Computed values

compound; symmetry; system; theory; remark; distance between the Pt-Pt neighbours that the load stretches most (at 0% tensile strain) [Å]; distance between the Pt-Pt neighbours that the load stretches most (at 1% tensile strain) [Å]; distance between the Pt-Pt neighbours that the load stretches most (at 2.5% tensile strain) [Å]; distance between the Pt-Pt neighbours that the load stretches most (at 5% tensile strain) [Å]
cubic platinum; No. 225; tensile axis ∥ [100], all other σij = 0; DFT (r2SCAN); a lower, probably false magnetic state was set aside; 2.786; 2.794; 2.807; 2.831